First-principles data

Calculations on Fe4Ni8In3Ga in Pm-3m, #221 with AM05 yield a magnetic moment of 0.8 μB per atom.